boundary diffusion of Zn in hcp Ru along the (20-21)[1-210] symmetric tilt boundary | DFT (PBEsol) (remark: the same calculation in r2SCAN missed its lab check) | migration barrier of the Zn_Ru–V_Ru complex in the [1-210] direction 1.40 eV | migration barrier of the Zn_Ru–V_Ru complex in the [10-1-4] direction 2.88 eV